Computed values

PBEsol ΔSCF on r2SCAN+rVV10 geometries predicts that a surface Ti atom (bonded to 5 O, and to O of the adsorbate; 0.8 Å below the adsorbate-free surface's top heavy atom) beside adsorbed atomic O on clean (101) face of TiO2 in the anatase structure (coverage 0.86 per nm²) (remark: less sure for a transition metal in a compound) has a core-level Ti 2p3/2 binding-energy shift (relative to the substrate's own line) of -0.14 eV.